DFT results

rev-vdW-DF2 predicts that the reaction Ru(cymene)* → Ru* + cymene* on Ru(10-11) (cymene: p-cymene) (remark: this method puts whole depositions too far uphill) has a reaction energy (each species adsorbed separately) of -0.30 eV.

optB88-vdW//rev-vdW-DF2 predicts that the reaction Mo(cyclo[C(CHCH3)CHCHCHCH])(EtCp)* → Mo(EtCp)* + cyclo[C(CHCH3)CHCHCHCH]* on Mo(110) (remark: this method puts whole depositions too far uphill) has a reaction energy (each species adsorbed separately) of 0.02 eV.